Simulation summary

Zn-doped α-PbO2-type TiO2 (1 Zn_Ti + 1 V_O per 8 f.u.), most stable configuration found, fully relaxed cell, P1 symmetry; r2SCAN+rVV10 (remark: not checked against measurements; the α-PbO2-type cell's phonons weren't tested); mean bond distance around Ti: 1.920 angstrom; effective coordination number of Ti: 5.2; mean bond distance around Zn: 1.943 angstrom; effective coordination number of Zn: 4
TiO2 (anatase), biaxially strained (112) film, ε = +3%, space group C2/c; r2SCAN+rVV10 (remark: not checked against measurements); mean bond distance around Ti: 1.960 angstrom; minimum bond length around Ti: 1.942 angstrom; effective coordination number of Ti: 6; maximum displacement of titanium atoms from their ideal sites: 0.05 angstrom; maximum displacement of oxygen atoms from their ideal sites: 0.06 angstrom
8-formula-unit anatase TiO2 cell containing 1 Sr_Ti and 2 F_O, lowest in energy of the arrangements tried, relaxed to σij = 0, P-42m space group; r2SCAN+rVV10 (remark: not checked against measurements); mean bond distance around Ti: 1.922 angstrom; minimum bond length around Ti: 1.821 angstrom; effective coordination number of Ti: 5.6; maximum displacement of titanium atoms from their ideal sites: 0.28 angstrom; mean bond distance around Sr: 2.483 angstrom; minimum bond length around Sr: 2.476 angstrom
brookite TiO2 with 1 Al for Ti and 1 V for Ti in 8 formula units, most stable configuration found, fully relaxed cell, P1 symmetry; r2SCAN+rVV10 (remark: not checked against measurements; the brookite cell's phonons weren't tested); mean bond distance around Ti: 1.937 angstrom; effective coordination number of Ti: 5.7; mean bond distance around V: 1.823 angstrom; effective coordination number of V: 4.9; mean bond distance around Al: 1.899 angstrom; effective coordination number of Al: 5.9
rutile-phase TiO2 doped substitutionally with 1 Y in place of Ti and interstitially with 1 H per 16 formula units, most stable configuration found, fully relaxed cell, P1 symmetry; r2SCAN+rVV10 (remark: not checked against measurements; the rutile cell can't hold a distortion that may lower it); mean bond distance around Ti: 1.951 angstrom; minimum bond length around Ti: 1.846 angstrom; effective coordination number of Ti: 5.8; maximum displacement of titanium atoms from their ideal sites: 0.22 angstrom; mean bond distance around Y: 2.193 angstrom; minimum bond length around Y: 2.178 angstrom
anatase TiO2 with 1 Ga for Ti and 1 Cl for O in 16 formula units, lowest arrangement found, stress-free, space group P1; r2SCAN+rVV10 (remark: not checked against measurements); mean bond distance around Ti: 1.944 angstrom; minimum bond length around Ti: 1.789 angstrom; effective coordination number of Ti: 5.8; maximum displacement of titanium atoms from their ideal sites: 0.27 angstrom; mean bond distance around Ga: 1.896 angstrom; minimum bond length around Ga: 1.799 angstrom
tellurium-alloyed rutile TiO2 containing 1 Te in place of Ti per 8 formula units, stress-free, space group Cm; r2SCAN+rVV10 (remark: not checked against measurements); mean bond distance around Ti: 1.957 angstrom; minimum bond length around Ti: 1.871 angstrom; effective coordination number of Ti: 5.8; maximum displacement of titanium atoms from their ideal sites: 0.15 angstrom; mean bond distance around Te: 2.080 angstrom; minimum bond length around Te: 1.933 angstrom
rutile TiO2 with 1 Ce for Ti in 8 formula units, stress-free, space group Cm; r2SCAN+rVV10 (remark: not checked against measurements; its symmetry isn't settled); mean bond distance around Ti: 1.942 angstrom; minimum bond length around Ti: 1.828 angstrom; effective coordination number of Ti: 5.5; maximum displacement of titanium atoms from their ideal sites: 0.27 angstrom; mean bond distance around Ce: 2.198 angstrom; minimum bond length around Ce: 2.161 angstrom
anatase TiO2 with 1 C for Ti in 8 formula units, stress-free, space group P1; r2SCAN+rVV10 (remark: not checked against measurements); mean bond distance around Ti: 1.916 angstrom; minimum bond length around Ti: 1.757 angstrom; effective coordination number of Ti: 5.2; maximum displacement of titanium atoms from their ideal sites: 0.20 angstrom; mean bond distance around C: 1.284 angstrom; minimum bond length around C: 1.254 angstrom
brookite TiO2:Sr (1 Sr_Ti + 1 V_O per 16 f.u.), most stable configuration found, fully relaxed cell, P1 symmetry; r2SCAN+rVV10 (remark: not checked against measurements; the brookite cell is partly reconstructed; the brookite cell's phonons weren't tested); mean bond distance around Ti: 1.930 angstrom; effective coordination number of Ti: 5.4; mean bond distance around Sr: 2.458 angstrom; effective coordination number of Sr: 5.5
(Er, H) co-doped anatase TiO2 (1 Er_Ti + 1 H_i in 8 f.u.), space group Cm, lowest-energy configuration sampled, fully relaxed at zero pressure; r2SCAN+rVV10 (remark: not checked against measurements); mean bond distance around Ti: 1.940 angstrom; minimum bond length around Ti: 1.848 angstrom; effective coordination number of Ti: 5.7; maximum displacement of titanium atoms from their ideal sites: 0.25 angstrom; mean bond distance around Er: 2.188 angstrom; minimum bond length around Er: 2.103 angstrom
rutile TiO2, (111) film strained 25% of the way to the lattice of WO2, space group C2/c; r2SCAN+rVV10 (remark: not checked against measurements); mean bond distance around Ti: 1.954 angstrom; minimum bond length around Ti: 1.879 angstrom; effective coordination number of Ti: 5.8; maximum displacement of titanium atoms from their ideal sites: 0.12 angstrom; maximum displacement of oxygen atoms from their ideal sites: 0.01 angstrom